DFT results

Within PBEsol, the Sc-Pt-Au-Cu compound ScPtAuCu (Pmmm) is found to have a ρ of 13.36 g cm⁻³, a nearest-neighbor distance averaged over all atoms of 2.763 Å, a unit-cell parameter a of 3.895 Å, a lattice parameter b of 3.920 Å, a c-axis lattice parameter of 4.074 Å and an avg. NN distance at the Au site (12 neighbors) of 2.803 Å.